Calculated properties

We ran r2SCAN meta-GGA on monoclinic Ag7 K1 O28 P8 (space group C2) and found that its volumetric mass density is 4.40 g/cm³, its energy above the convex hull of competing phases is 33 meV atom⁻¹ and its cohesive energy of the solid is 4.52 eV per atom. When an orthorhombic Ca1 Cu2 Si1(101) slab (space group Pnma) is calculated with r2SCAN meta-GGA, the specific surface energy is 0.94 J/m^2. When tetragonal Be2 Bi1 Ge1 Li3 (space group P-4m2) (no spin) is calculated with r2SCAN meta-GGA, the atomic volume is 15.5 Å³/atom. When Sr2GeTe2Se2 (space group P21/m) is calculated with r²SCAN+rVV10, the formation energy per atom is -1.34 eV per atom. We ran r2SCAN meta-GGA on the point defect O_i in cubic Al2 Co1 (space group Fd-3m) and found that its binding energy of a single interstitial O atom is 2.87 eV, its V(host + one O atom) − V(host) is 9.0 Å³ and its O-induced change in net cell magnetic moment (one atom added) is 0.32 Bohr magnetons. We ran r2SCAN meta-GGA on a cubic Rb3 Sn4(110) slab (space group I-43m) (remark: perhaps lowered by a distortion) and found that its specific surface energy is 0.02 J/m^2. When Sc6Se2S3 (space group C2/m) is calculated with GGA-PBEsol, the compression modulus is 88 GPa. We ran r²SCAN, against HSE06's band edges on Cr on Zr's site in monoclinic ZrO2 (space group P21/c) and found that its position of the defect's donor level below E_CBM is 3.88 eV, its acceptor energy level EA measured from the top of the valence band is 1.91 eV, its deepest defect level measured from the nearest band edge is 1.91 eV, its defect emission peak energy is 2.21 eV and its classical capture barrier height in the configuration coordinate diagram is 1.13 eV. When monoclinic Ge16 O1 (space group C2) (no spin) is calculated with r2SCAN meta-GGA, the volumetric mass density is 5.18 g/cm³ and the cohesive energy of the solid is 3.90 eV per atom. We ran r2SCAN meta-GGA on a tetragonal Pt2 Rh5(107) slab (space group I4/mmm) and found that its work function φ is 5.31 eV. When orthorhombic Sn1 Sr2 (space group Pnma) is calculated with r2SCAN meta-GGA, the volumetric mass density is 4.25 g/cm³, the energy above the convex hull of competing phases is -65 meV atom⁻¹ and the cohesive energy of the solid is 3.04 eV per atom. When it is measured, the density is 4.29 g/cm³ (NiSiTi type, X-ray diffraction). When cubic F64 Si15 W1 (space group P-43m) is calculated with rev-vdW-DF2 (remark: the magnetic order is undecided), the total magnetic moment per atom is 0.03 μ_B/atom. We ran r2SCAN meta-GGA on Zr2Ta3Si4 (space group P21/c) and found that its modulus of rigidity is 122 GPa and its Young's modulus is 302 GPa. When tetragonal Bi1 Ca1 F1 S2 (space group P4/nmm) is calculated with HSE06+D3, the total magnetic moment per atom is 0.00 μ_B/atom. We ran RPBE on a cubic In1 N1 Zr3(100) slab (space group Pm-3m) (remark: on the Zr2N side of (100), next to Zr) and found that its activation barrier Ea for N2(ads) dissociation calculated with the RPBE functional is 0.68 eV and its E_ads(dissociated N2, adjacent fragments, RPBE) is -2.97 eV. We ran r2SCAN meta-GGA on LaPd3In2 (space group P6/mmm) and found that its modulus of rigidity is 43 GPa and its Young's modulus is 114 GPa. When orthorhombic O1 Tl1 Zr3 (space group Cmcm) is calculated with r2SCAN meta-GGA, the formation energy per atom is -1.23 eV per atom. When Fe7Si4O16 (space group P1) is calculated with r²SCAN+U, the modulus of rigidity is 54 GPa and the Young's modulus is 142 GPa. We ran r²SCANh on monoclinic Ga7 La24 O48 Y1 (space group Cm) and found that its calculated electronic band gap is 5.19 eV. When orthorhombic Cu1 Ge2 N3 (space group Cmc2_1) is calculated with r2SCAN meta-GGA, the atomic volume is 11.2 Å³/atom. We ran HSE06 hybrid DFT on pyrochlore yttrium pyrogermanate and found that its calculated direct band gap is 5.23 eV and its calculated band gap with SOC is 5.12 eV. When orthorhombic As2 Sc3 Se1 (space group Immm) is calculated with GGA-PBEsol, the atomic volume is 19.8 Å³/atom. We ran r2SCAN meta-GGA on cubic Na3PSe4 (space group I-43m) and found that its atomic volume is 24.3 Å³/atom. When an orthorhombic Ga1 Nd1 Te2(001) slab (space group Pmc2_1) is calculated with r²SCAN+rVV10, the specific surface energy is 0.63 J/m^2. When the point defect He_i in tetragonal Ag1 Pd6 Ta1 (space group P4/mmm) is calculated with r2SCAN meta-GGA (remark: in a cell of 16 atoms), the binding energy of a single interstitial He atom is -3.36 eV and the V(host + one He atom) − V(host) is 9.3 Å³. We ran r2SCAN meta-GGA on Li2Ga3SbO8 (space group R-3m) and found that its volumetric mass density is 5.32 g/cm³, its energy above the convex hull of competing phases is 20 meV atom⁻¹ and its cohesive energy of the solid is 4.67 eV per atom. We ran the study of a defect (r²SCAN, against HSE06's band edges) on Rh on Si's site in monoclinic Cu2SiS3 (space group Cc) and found that its energy of formation of the defect with the Fermi energy at the gap centre, in the growth limit that favours it is 2.59 eV. When a monoclinic B2 Ni5(100) slab (space group C2/c) (no spin) is calculated with RPBE, the work function φ is 4.04 eV. We ran r2SCAN meta-GGA on a monoclinic hafnium oxide(11-1) slab (space group P2_1/c) and found that its specific surface energy is 1.26 J/m^2. When orthorhombic Cu1 Ni2 Ti1 (space group Pmmn) is calculated with r2SCAN meta-GGA, the atomic volume is 11.9 Å³/atom. When hexagonal Ga1 Mg2 (space group P-62c) is calculated with r2SCAN meta-GGA, the total magnetic moment per atom is 0.00 μ_B/atom. When BaY4Si5O17 (space group P21/m) is calculated with r2SCAN meta-GGA, the formation energy per atom is -3.47 eV per atom.